At the r²SCAN level, GdB6O9(OH)3 (R3c) shows a magnetization M of 0.32 μ_B/atom.
At the r²SCAN+rVV10 level, Cs2NpPu2Se6 (C2/m) shows a magnetization M of 1.18 μ_B/atom.
At the r²SCAN level, Ca3AlO (Pm-3m) shows a magnetization M of 0.10 μ_B/atom.
According to r²SCAN, VFe3Ni12 (P4/mmm) has a magnetization M of 0.00 μ_B/atom.
According to r²SCAN+U, BiWO4 (Cmcm) has a magnetization M of 0.17 μ_B/atom.
According to r²SCAN, Sr2MgIn (Cmcm) has a magnetization M of 0.14 μ_B/atom.
At the r²SCAN+U level, NpSnBr6 (P-31c) shows a magnetization M of 0.38 μ_B/atom.
At the r²SCAN+U level, FrCrF6 (C2/m) shows a magnetization M of 0.12 μ_B/atom.
At the r²SCAN level, LaMnCo2 (Pmmn) shows a magnetization M of 1.54 μ_B/atom.
According to r²SCAN+U, Ta2VO6 (P-31m) has a magnetization M of 0.00 μ_B/atom.
According to r²SCAN, Zr2V2Co15 (R-3m) has a magnetization M of 1.13 μ_B/atom.
At the r²SCAN level, La2TaRh3As4 (P-4m2) shows a magnetization M of 0.08 μ_B/atom.
According to r²SCAN, Ta2VPt3 (Pmma) has a magnetization M of 0.00 μ_B/atom.
At the r²SCAN level, KFeS2 (C2/c) shows a magnetization M of 0.00 μ_B/atom.
According to r²SCAN+U+rVV10, Rb3Mn2Br5Cl2 (I4/mmm) has a magnetization M of 0.00 μ_B/atom.
At the r²SCAN level, Ni4Rh4Zn (I4/mmm) shows a magnetization M of 0.77 μ_B/atom.
According to r²SCAN, Ce3NiPt2In3 (P-62m) has a magnetization M of 0.31 μ_B/atom.
According to r²SCAN+U, K4U3NbO12 (Im-3m) has a magnetization M of 0.00 μ_B/atom.
According to r²SCAN+rVV10, Hg2PaCl5 (I4/mmm) has a magnetization M of 0.07 μ_B/atom.
According to r²SCAN+rVV10, FrAuNpSe3 (Cmcm) has a magnetization M of 0.50 μ_B/atom.
At the r²SCAN level, Sc3FeRu4 (P4/mmm) shows a magnetization M of 0.00 μ_B/atom.
At the r²SCAN+U level, NaPuMoO4(SeO4) (I-4) shows a magnetization M of 0.42 μ_B/atom.
According to r²SCAN, TiMnGa2 (P4/mmm) has a magnetization M of 0.76 μ_B/atom.
At the r²SCAN level, MgPaPuO6 (P-31c) shows a magnetization M of 0.33 μ_B/atom.
According to r²SCAN+rVV10, Cs2CuMoS4 (Fddd) has a magnetization M of 0.00 μ_B/atom.
At the r²SCAN level, BaCa2 (Immm) shows a magnetization M of 0.00 μ_B/atom.
At the r²SCAN+rVV10 level, MnP2S6 (R3) shows a magnetization M of 0.33 μ_B/atom.
At the r²SCAN+rVV10 level, Sr12RhBi6 (R-3) shows a magnetization M of 0.04 μ_B/atom.
According to r²SCAN+U, K2CuCl4·2H2O (P42/mnm) has a magnetization M of 0.08 μ_B/atom.
According to r²SCAN, Cs5Np2F12 (C2/m) has a magnetization M of 0.37 μ_B/atom.
According to r²SCAN+U, BiMnSbO6 (P-31c) has a magnetization M of 0.00 μ_B/atom.
At the r²SCAN level, LaCoP (P6_3/mmc) shows a magnetization M of 0.00 μ_B/atom.